Calculated properties

monoclinic Dy2OS2 (space group P21/c, No. 14), oxygen vacancy
functional: HSE06
remark: further charges may be stable; 4f levels left out
trap level E_t − E_v (+2/+1): 1.78 eV
trap depth E_c − E_t (+2/+1): 1.76 eV
trap level E_t − E_v (+1/0): 2.58 eV
trap depth E_c − E_t (+1/0): 0.96 eV